Computed values

clean Cu(111) surface, F atom (bonded to 3 Cu of the surface) of reacted ClF (split into F (on Cu) and Cl (on Cu)), coverage 1.14 × 10¹⁴ cm⁻² | RPBE ΔSCF on r2SCAN+rVV10 geometries (remark: not checked against measurements; other products may be lower) | ΔBE(F 1s) vs. F bonded to Cl in ClF(g) (adsorbate-free surface work function Φ added): -6.64 eV
0.25 ML O(hcp)/Ru(0001)-(2×2), F atom (bonded to C; one of 6 alike) of intact adsorbed hexafluorobutadiene, coverage 0.99 × 10¹⁴ cm⁻² | RPBE ΔSCF on r2SCAN+rVV10 geometries (remark: not checked against measurements; at best metastable, as a reacted form is lower; a bond of the surface opens) | ΔE_B(F 1s) vs. C4F6(g) (F bound to C, 1.31 Å from its heavy neighbor) after adding the work function Φ of the adsorbate-free surface: -4.24 eV
bare (110) face of RuAl, F atom (bonded to Ti, and to Al of the surface; one of 2 alike) of intact adsorbed TiF4, coverage 1.00 × 10¹⁴ cm⁻² | PBEsol ΔSCF on r2SCAN+rVV10 geometries (remark: not checked against measurements) | ΔBE(F 1s) vs. F bonded to Ti in TiF4(g) (adsorbate-free surface work function Φ added): -3.39 eV
Si, (Bi_Si–F_i) defect complex, charge 0, atom: F with 1 Si at 1.73 Å, part of the defect | r2SCAN ΔSCF (remark: such values missed their lab check, which had only other elements; one k-point can split like atoms by about 0.3 eV) | F 1s core-level shift with respect to the fluorine interstitial in the +1 charge state: -3.29 eV | initial-state term of ΔE_B(F 1s) (reference: interstitial F, defect charge +1): -2.78 eV | final-state relaxation contribution to the F 1s BE shift (reference: F interstitial at charge +1): -0.51 eV